Calculated properties

crystal & system & functional & remark & O-H bond length in the transition state (breaking bond) [Å] & imaginary frequency of the transition state (magnitude, rigid slab) [cm^-1] & net atomic Bader charges summed over the adsorbate in the transition state [e] & ZPE correction to E$_{a}$,fwd [eV] \\
\hline
the reaction CH3OH* → CH3O* + H* on Ru(10-15) precovered with 2.2 tmm per nm² & 1.35 nm² cell, tmm: trimethylenemethane & rev-vdW-DF2 & the layer has a lower arrangement that the search missed; counts from the reactant's rearranged layer; the top may be too high, as its layer is in a higher form than the reactant's; the search may have missed a lower arrangement of the layer & 1.32 & 1274 & -0.31 & -0.20 \\